Calculated properties

transition-state theory on rev-vdW-DF2//r²SCAN+rVV10 predicts that the reaction O-H* + BF3 → O-BF2* + HF (first ligand exchange) on α-cristobalite SiO2(101) with 4.9 single silanols per nm² (1.63 nm² cell) (remark: r2SCAN+rVV10 missed its lab check on barriers) has a log10 of the barrier-crossing rate in s⁻¹ per vacant site from the gas phase at 100 °C and 1 Torr of 0.0, a log10 of the barrier-crossing rate in s⁻¹ per vacant site from the gas phase at 200 °C and 1 Torr of 0.1, a log10 of the barrier-crossing rate in s⁻¹ per vacant site from the gas phase at 300 °C and 1 Torr of 0.2, a log10 of the barrier-crossing rate in s⁻¹ per vacant site from the gas phase at 400 °C and 1 Torr of 0.2, a log10 of the rate constant (s⁻¹) for reaction from the adsorbed state at 100 °C of 4.7 and a log10 of the rate constant (s⁻¹) for reaction from the adsorbed state at 200 °C of 6.3.
PBE0-D3(BJ)/SMD//B3LYP-D4 predicts that the aqueous cleavage of the Si-O bond of Si(OH)3-OB(OH)2 (a cluster model of borosilicate glass) by H3PO4 with H3O⁺ (3 further explicit waters, etchant at 1 mol/L, its parts already together, associative path) (remark: this method missed its lab check) has a Δ‡G at 25 °C (greatest increase from the reactants or any preceding local minimum) of 61.1 kJ mol⁻¹ and a log10 k (Eyring, per bond, k in s⁻¹, 25 °C, 1 M preassociated etchant) of 2.1.
r²SCAN on HSE06 geometries predicts that the hydrogen-zirconium pair (H_i–Zr_Hf) in monoclinic hafnium dioxide (charge 0, spin 1/2, about C1 symmetry, nucleus: O with 3 Hf at 2.13 to 2.26 Å and 1 Zr at 2.17 Å, 2.17 Å from the atom with the most spin) (remark: this charge is never the stable one) has an atomic spin population (Voronoi partitioning) of 0.075 electrons.
optB88-vdW//rev-vdW-DF2 gives the reaction CH3CCH* → CH3CC* + H* on Co/Si-terminated CoSi2(110) (remark: the same calculation in rev-vdW-DF2 missed its lab check) a forward activation barrier from the adsorbed reactant of 1.83 eV and a transition-state energy referenced to the vapor-phase reactant of -0.61 eV.
PBE0-D3(BJ)//ωB97X-D3(BJ) predicts that dissociative electron ionisation of an isolated AsCl2(NiPr2) molecule giving neutral AsCl(NiPr2), Cl⁺ and 2 outgoing electrons (remark: not checked against measurements) has a thermochemical threshold Eth(0 K) of 16.29 eV.
transition-state theory on PBEsol predicts that an isolated Ti adatom at the A step of stepped Rh(111) (square microfacet) (remark: the same calculation in r2SCAN+rVV10 missed its lab check on barriers) has a jump rate per path parallel to the step at its foot, 25 °C of 38000 s⁻¹, a jump rate per path parallel to the step at its foot, 100 °C of 1.5e+06 s⁻¹, a jump rate per path parallel to the step at its foot, 250 °C of 1e+08 s⁻¹ and a jump rate per path parallel to the step at its foot, 400 °C of 1e+09 s⁻¹.
HSE06 gives a beryllium-on-aluminum substitution in 2H-aluminum nitride (spin-polarized, total moment 1 μB at charge state 0 and 0 μB at charge state -1) (remark: from an extrapolated curve; such values missed their lab check) a reorganization energy in charge state 0, from the optimized geometry of charge state -1 of 1.04 eV and a SHR in charge state 0, from the geometry of charge state -1 of 20.
r2SCAN gives a rhodium-on-silicon substitution in β-silicon carbide (spin-polarized, total moment 1 μB at charge state 0 and 2 μB at charge state -1) (remark: one charge would lose its carrier to a band) an offset ΔQ of the potential energy curve minima for charge states 0 and -1 of 0.65 amu^½ Å and a largest atom displacement on changing charge state, 0/-1 of 0.05 angstrom.
rev-vdW-DF2 gives O-doped Mo(110)/bilayer graphene coincidence interface (interfacial area of 1.12 nm² per solute, 16:22 surface-cell matching, rotated 6.2°, strains of -0.1% and -2.6% applied to the graphene) (remark: the same calculation in r2SCAN missed its lab check; an idealized interface, with no sites tried inside the graphene) a Rice-Wang change in work of separation per solute atom, solute on the Mo fracture surface (negative if embrittling) of -0.97 eV.
r²SCAN on r²SCAN+rVV10 geometries gives the reaction Ge-Se + CH3OH → Ge-OCH3 + H-Se of one molecule with one Ge-Se bond in GeSe glass (search over bonds of this kind, lowest result) (remark: barely checked against measurements; a learned potential made the glass; probably about 0.2 eV too low, to judge by coupled cluster on molecules; a higher saddle may lie on the way) an ETS (vs. free gas + empty glass) of 0.90 eV.
PBEsol gives Al_i at the (11-21) twin boundary in WC-type TaN (one solute per 0.66 nm² of boundary area) (remark: not checked against measurements) a ΔE_seg for the preferred segregation site, vs an interstitial site in bulk TaN (<0 = bound) of -5.91 eV.
r²SCAN with a full core hole predicts that an O atom (neighbours Zn at 1.96 Å (which has 4 O), Zn at 2.00 Å (4 O), Zn at 2.01 Å (4 O), Zn at 2.03 Å (5 O)) in amorphous GaZnO_x (Ga/Zn = 1/2) (non-defective cell, melt-quench realization 7, spectrum broadened by 1 eV, photon energies calibrated using the experimental ZnO peak) (remark: such values missed their lab check; a learned potential made the glass) has an O K-edge absorption onset at a cross section of 0.25 Mb of 531.79 eV, a spectral centroid Ec of the oxygen K-edge absorption in the range 528 to 548 eV of 538.67 eV, an O K-edge NEXAFS peak position (1st of 4) of 533.8 eV, a position of the 2nd of 4 oxygen K-edge absorption peaks of 535.7 eV, an O K-edge XANES peak position (peak 3 of 4) of 540.1 eV and an energy position of peak 4 of 4 in the O K-edge X-ray absorption near-edge structure of 542.7 eV.
HSE06 gives a lead-on-gallium substitution in GaAl3P4 in No. 215 (alloy with an ordered atomic arrangement) (remark: this method missed its lab check) a maximum stable charge state, q_max of 1 e and a lowest stable charge state q of -1 e.
HSE06 gives arsenic on the gallium site near the Al2O3/In0.5Ga0.5As(110) interface (9.1 Å from interface 2 on the In0.5Ga0.5As side, lower In0.5Ga0.5As (110) abutting Al2O3, 4×As coordination) (remark: one site in one model) a net magnetic moment (spin only) in charge state 0 of 0.00 Bohr magnetons, a shortest bond distance from the As atom, to a neighboring As, charge state 0 of 2.567 angstrom and a partial charge of the arsenic atom from intrinsic atomic orbitals, charge state 0 of 0.21 e.
r2SCAN gives a lithium-on-zinc substitution in zinc-blende ZnSe in No. 216 (-1 charge state, Td symmetry) an average Li–Se bond length (4 bonds of the defect Li, 64-site supercell, single k-point) of 2.473 angstrom and a total magnetic moment (spin contribution) of 0 Bohr magnetons.
a mean-field microkinetic model on rev-vdW-DF2 (worse than guessing on published processes) predicts that thermal Ru ALD on Ru(0001) using (ethylbenzene)(1,3-butadiene)Ru(0) and HCOOH (doses: 10 Pa for 2 s then 100 Pa for 10 s, with 5 s purges, PhEt: ethylbenzene) (remark: this model missed its lab check; the precursor already loosens a ligand as it lands; the model has no sink for the precursor's carbon, so any that stays limits growth; no growth of Ru, with solid C favoured; that may be false, as this functional puts deposition too far uphill) has a net GPC (Ru, 100 °C) of 0.00 atoms/nm² and a net GPC (Ru, 300 °C) of 0.062 atoms/nm².